| crystal | system | theory | remark | ⁶⁹Ga isotropic HFC constant [MHz] | ⁶⁹Ga principal hyperfine coupling (smallest in magnitude) [MHz] | ⁶⁹Ga hyperfine coupling Ayy (intermediate-magnitude principal value) [MHz] | largest-magnitude principal component of the gallium-69 hyperfine interaction [MHz] |
|---|---|---|---|---|---|---|---|
| amorphous Ga-Zn-O with Ga:Zn = 2:1 | Ga atom (neighbours O at 1.87, 1.88 and 1.93 Å; nearest metal Zn at 2.83 Å; 1.86 Å from the defect) with the most spin in its sphere at an O vacancy (charge +1; the missing O was bonded to 2 Ga and 1 Zn; nearest metals Ga at 1.9 Å, Zn at 2.2 Å, Ga at 2.7 Å, Ga at 3.1 Å and Ga at 3.3 Å) | HSE06 on r²SCAN geometries | not checked against measurements; a learned potential made the glass; this method's Ga and In couplings were 30 to 70% too small in two measured radicals; the isotropic part lacks core polarization; this form is never the stable one in HSE06 | 3000 | 2927 | 2929 | 3144 |
| amorphous-phase Ga2O3 | Ga atom (neighbours O at 1.86, 1.88, 1.88 and 1.90 Å; nearest metal Ga at 2.89 Å; 4.12 Å from the defect) at an O vacancy with one H 2.1 Å away (charge 0; as H on metal; the missing O was bonded to 2 Ga; the metals nearest to the vacant site are Ga at 1.2 Å, Ga at 2.2 Å, Ga at 3.2 Å, Ga at 3.5 Å and Ga at 3.5 Å) | DFT (r2SCAN) | not checked against measurements; a learned potential made the glass; this method's Ga and In couplings were 30 to 70% too small in two measured radicals; the isotropic part lacks core polarization; this form is never the stable one in HSE06 | 100 | 97.0 | 97.0 | 106 |
| amorphous In-Ga-Zn-O (In:Ga:Zn = 1:2:1) | Ga atom (neighbours O at 1.80, 1.85 and 1.86 Å; nearest metal Zn at 2.81 Å; 1.59 Å from the defect) with the most spin in its sphere at an O vacancy with one H 2.0 Å away (charge 0; as H on metal; the missing O was bonded to 2 Ga and 1 Zn; the metals nearest to the vacant site are Ga at 1.6 Å, Zn at 2.1 Å, Ga at 2.3 Å, Ga at 3.1 Å and Zn at 3.1 Å) | LAK on r²SCAN geometries | not checked against measurements; a learned potential made the glass; the isotropic part lacks core polarization; this form is never the stable one in HSE06 | 1490 | 1413 | 1416 | 1642 |
| low-density amorphous InGaZnO4 (4.75 g/cm³) | Ga atom (neighbours O at 1.88, 1.90 and 1.92 Å; nearest metal Ga at 2.81 Å; 1.78 Å from the defect) with the most spin in its sphere at an O vacancy with two H 3.0 Å away (charge +1; as H2; the missing O was bonded to 1 Ga and 2 Zn; the metals nearest to the vacant site are Ga at 1.8 Å, Zn at 2.6 Å, Zn at 2.8 Å, In at 3.1 Å and Ga at 3.7 Å) | DFT (r2SCAN) | not checked against measurements; a learned potential made the glass; the structure isn't a minimum in HSE06; this method's Ga and In couplings were 30 to 70% too small in two measured radicals; the isotropic part lacks core polarization; this form is never the stable one in HSE06 | 2963 | 2889 | 2891 | 3109 |